DFT results

DFT (r2SCAN) run on Mn at the Σ3 (112)[1-10] symmetric tilt grain boundary in fcc Cu, substituting for Cu on the boundary plane, one solute atom per 0.63 nm² (remark: this method missed its lab check) finished: segregation energy from a substitutional site in bulk Cu (negative if bound) = 0.01 eV
DFT (r2SCAN) run on Co at the coincidence heterointerface of Cu(111) on Si-terminated 3C-SiC(111), A = 0.72 nm² per solute, coincidence lattice of 13:9 surface meshes, azimuthal rotation 13.9°, SiC strained by -1.4% and -1.4% (remark: not checked against measurements; an idealized interface, with no sites tried inside the SiC) finished: segregation energy from a substitutional site in bulk Cu (negative if bound) (most stable site) = -0.26 eV